1. ruthenocene on clean Re(0001), intact molecule, surface coverage 0.95 nm^-2: vdW-DF2 (remark: partly dissociated, with a bond stretched by over 18%; at best metastable, as a reacted form is lower in r2SCAN+rVV10) shortest bond from adsorbate Ru to surface Re 2.61 Å